Benchmark for H4N2SO2 (Fdd2)

Density
- calculated, r2SCAN+rVV10: 1.94 g/cm³
- expt.: 1.807 g/cm³

Formation energy
- calculated, r2SCAN+rVV10: -0.628 eV/atom
- expt.: -129.3 kcal/mol, or -0.623 eV/atom (formation enthalpy, 298 K)